Calculated properties

hexagonal VNb₄C₂N₃ (P6̄m2) by HSEsol -> calculated band gap 0.00 eV
rhombohedral ZnAg₂La (R3̄m) by PBEsol -> electronic DOS in a window of about ±0.2 eV centered on the Fermi energy 0.684 states/eV per atom, mean Fermi velocity ⟨v_F⟩ 4.776 10⁵ m/s, Hill shear modulus 25.28 GPa, aggregate Young's modulus Y (VRH) 67.74 GPa, single-crystal elastic constant C11 121.1 GPa, single-crystal elastic constant C12 63.73 GPa